Simulation summary

[r²SCAN+D3(BJ)] monoclinic Ag7Al (space group C2/m), neutral vacancy on the silver sublattice (VAg) (next to 10 Ag and 2 Al), 32-atom simulation cell, Ag-rich chemical potentials: E_form = 0.95 eV
[DD-r²SCANH] trigonal CsScHgF6 (space group P312): calculated largest energy gap near the Fermi level = 8.901 eV, calculated HOMO-LUMO gap = 8.901 eV
[r2SCAN] Ta6AlGe (space group Pm-3), neutral Al-on-Ge antisite, 32-atom cell, from the pure elements: E_form = 0.24 eV
[r2SCAN] rhombohedral CoNiCu3 (space group R3m): electronic density of states near the Fermi level (within about 0.2 eV) = 0.552 states/eV per atom, near-EF spin polarization = -40.90 %, maximum site-projected spin moment = 1.924 μ_B
[PBEsol] CsTiSeS2 (space group P-1), (100) surface, 16.1 Å film: surface energy γ = 0.32 J/m²
[r²SCAN+D3(BJ)] tetragonal Ti4Nb4Zn (space group I4/mmm), neutral antisite niobium on the titanium sublattice (NbTi), pure-element reservoirs, 27-atom supercell: E_form = -0.04 eV
[rev-vdW-DF2] rhombohedral Pd5In (space group R32): electronic density of states near the Fermi level (within about 0.4 eV) = 1.019 states/eV per atom
[HSE06] monoclinic Ba2GeO2Te2 (0 1 0) (space group P2_1/m), 15.9 Å thick film: calculated lowest direct band-gap energy E_dir = 1.897 eV